Crystal, Space group, System, Theory, Remark, Workfunction [eV]
CsCuCoS2 (100), I-4m2, t_film = 3.8 Å, r2SCAN meta-GGA, doubtful, 3.89
Ag4CuIn (11-20), P3m1, t_film = 5.9 Å, HSE06 hybrid DFT, -, 4.19
Y3Sc7 (010), C2/m, t_film = 9.4 Å, HISS, -, 2.61
Sc4Cu2ZnAl (11-20), R-3m, t_film = 9.3 Å, DFT (PBEsol), -, 3.67
Ba2AuCu, -, "(11-20) film, about 9 Å thick, with Li for the outermost Au", N12-SX, -, 2.38
Rh5NiIn6 (001), P2/m, t_film = 13.7 Å, r2SCAN+rVV10, "doubtful: the k-mesh, or the interpolation on it, may be too coarse", 4.69
HfRh3Ge2, P63/mmc, "(10-10) surface, 7.3 Å film", DFT (PBEsol), -, 4.73
LiYbPb, P-6m2, "(11-20) surface, 4.8 Å film", SOGGA, -, 3.35
Ni4InSn6 (100), I-42m, t_film = 10.1 Å, HSE06 hybrid DFT, -, 4.44
Hf2ZnC (001), Cmcm, t_film = 4.5 Å, HSE06 hybrid DFT, -, 3.38
BaIrGa2 (10-10), P63/mmc, t_film = 11.1 Å, r2SCAN+D3(BJ)-ATM+SOC, -, 3.12
BaCaPt (100), P4/nmm, t_film = 4.7 Å, HSE06 hybrid DFT, -, 2.25
Mg4Ir2GeSi (11-20), P-6m2, t_film = 4.2 Å, r2SCAN+SOC, -, 3.87
MgHf2S4 (001), C2/m, t_film = 11.0 Å, v2-sregTM, -, 4.85
MgSc2Hf (10-10), R-3m, t_film = 3.7 Å, r2SCAN meta-GGA, doubtful: a label or description may not fit the structure that was computed, 3.52
MgAuAg3 (001), Cmcm, t_film = 8.1 Å, MS-PBEl, -, 4.06
AuZn5, P21/m, "(100) surface, 7.7 Å film", vdW-DF3-opt2, -, 4.61
Pd3Ni2, C2/c, "(010) surface, 13.1 Å film", DFT (PBEsol), -, 4.69
Co2Pd2Ni, R3m, "(11-20) surface, 7.8 Å film", HSE06 hybrid DFT, "doubtful: the run may have ended in a false, metastable or unconverged electronic or spin state", 4.35
MnAu2Zn, -, "(110)-oriented film, around 9 angstroms thick, outermost gold swapped out for silver", DFT (PBEsol), -, 4.51
WRu2Al (110), Fm-3m, t_film = 10.7 Å, BLYP, -, 4.15
CoPtSe4, -, "gallium replacing cobalt (Ga_Co) in a sheet, 1 in every 6 substituted", BLYP, doubtful, 5.37
BaCa2Mg2Sn2 (10-11), R-3m, t_film = 8.7 Å, DFT (PBEsol), -, 3.13
Zr3Pt3ZnAl2 (010), Amm2, t_film = 6.1 Å, r2SCAN+SOC, -, 3.79